Simulation summary

## Co2Pt2PdNi (C2/m), at 3 GPa
PBE results
maximum first-shell Ni–neighbour separation r$_{max}$: 2.701 Å
change in cell volume: -1.408 %

## Co-Ni-Cu compound Co$_3$NiCu$_4$ (C2, No. 5), (100) in-plane biaxial strain of -0.5%
PBEsol results
maximum first-shell Ni–neighbour separation r$_{max}$: 2.505 Å
strain along the (100) plane normal: 0.321 %

## Ni3Ag3Sn2 (Pm), +0.8% uniaxial strain along [100]
PBEsol results
maximum first-shell Ni–neighbour separation r$_{max}$: 3.013 Å
average strain perpendicular to the loading direction: -0.259 %

## Fe-Co-Ni compound FeCoNi (Amm2, No. 38), (001) in-plane biaxial strain of -1.5%
PBEsol results
maximum first-shell Ni–neighbour separation r$_{max}$: 2.541 Å
strain along the (001) plane normal: 1.540 %

## cobalt nickel silicide (CoNi$_3$Si$_4$) (Pm, No. 6), (010) in-plane biaxial strain of +1.5%
PBE results
maximum first-shell Ni–neighbour separation r$_{max}$: 2.750 Å
strain along the (010) plane normal: -2.526 %

## Ag-Cu-Ni-Sn compound Ag$_2$Cu$_3$NiSn$_2$ (Pm, No. 6), uniaxially strained by -1.5% along [010]
PBE results
maximum first-shell Ni–neighbour separation r$_{max}$: 3.169 Å
average strain perpendicular to the loading direction: 0.739 %

## Ru2PtNi (P2/m), at 12 GPa
PBE results
maximum first-shell Ni–neighbour separation r$_{max}$: 2.657 Å
change in cell volume: -4.003 %

## IrPtNi2Si4 (Pm), +1.2% biaxial strain in the (100) plane
PBEsol results
maximum first-shell Ni–neighbour separation r$_{max}$: 2.907 Å
strain along the (100) plane normal: -0.887 %

## Fe2CoNi (Cm), at 2.5 GPa
PBE results
maximum first-shell Ni–neighbour separation r$_{max}$: 2.581 Å
change in cell volume: -1.283 %

## Mn-Fe-Pt-Ni compound MnFe$_2$Pt$_2$Ni$_7$ (Pmmm, No. 47), uniaxially strained by +1% along [001]
PBE results
maximum first-shell Ni–neighbour separation r$_{max}$: 2.660 Å
average strain perpendicular to the loading direction: -0.362 %

## Fe-Ni compound Fe$_2$Ni$_5$ (C2/m, No. 12), (001) in-plane biaxial strain of +3%
PBEsol results
maximum first-shell Ni–neighbour separation r$_{max}$: 2.575 Å
strain along the (001) plane normal: -3.052 %

## orthorhombic NiGe, (010) in-plane biaxial strain of +1%
PBE results
maximum first-shell Ni–neighbour separation r$_{max}$: 2.833 Å
strain along the (010) plane normal: -1.177 %